Calculated properties

4-atom Ti cluster on CH3-covered Si(111) with full coverage of one CH3 on each top-layer Si atom, most stable configuration found, no reaction with the surface; rev-vdW-DF2 (remark: the same calculation in r2SCAN+rVV10 missed its lab check; includes a change of depth between the clusters; a much lower form may have been missed; rests on an intact structure that is metastable against reacting with the surface; the flat form may be barely stable, or a saddle); dissociation energy into adsorbed 2-atom and 2-atom clusters: 1.92 eV
4-atom Ag nanocluster on Mo(110) with O occupying threefold hollows in a (2×1) superstructure at 50% of a monolayer, most stable configuration found, no reaction with the surface; r2SCAN+rVV10 (remark: this method missed its lab check; a larger cell may hold a lower, longer shape; rests on an intact structure that is metastable against reacting with the surface); dissociation energy into adsorbed 2-atom and 2-atom clusters: -0.22 eV